Calculations on bulk AlN (P63mc) in which tin occupies 2.78% of the aluminum positions (impurity density 1.3×10²¹ cm⁻³) (regular array of uncharged dopant atoms, r2SCAN-optimized cell of the undoped host, site point group 3m) with r2SCAN (remark: not checked against measurements) yield an average bond length around Sn of 2.147 Å, a shortest Sn nearest-neighbor distance of 2.111 Å, a max. Sn NN distance of 2.253 Å, a distance of Sn from the ideal lattice position of 0.06 Å, a net magnetic moment per dopant of 1 μB and an average nearest-neighbor distance of the replaced atom in the undoped crystal of 1.891 Å.
With r2SCAN, we obtain for bulk AlAs (F-43m) in which 3.12% of the aluminum sites are occupied by tin (impurity density 6.8×10²⁰ cm⁻³) (regular array of uncharged dopant atoms, r2SCAN-optimized cell of the undoped host, site point group -43m) (remark: not checked against measurements) an average bond length around Sn of 2.626 Å, a distance of Sn from the ideal lattice position of 0.00 Å and an average nearest-neighbor distance of the replaced atom in the undoped crystal of 2.459 Å.
Calculations on AlSb (F-43m) with Sn on 1.56% of the Al sites (2.7×10²⁰ cm⁻³) (periodic array of neutral dopants, at the undoped r2SCAN+rVV10 lattice, site symmetry -43m) with r2SCAN (remark: not checked against measurements) yield an average bond length around Sn of 2.854 Å, a distance of Sn from the ideal lattice position of 0.00 Å and an average nearest-neighbor distance of the replaced atom in the undoped crystal of 2.667 Å.